First-principles data

formula	space group	method	result
orthorhombic CaAu$_2$(031) surface	Imma	r²SCAN	surface energy 0.86 J/m2
tetragonal CoNi$_6$Al	P4/mmm	r²SCAN	average volume per atom 10.8 Å³/atom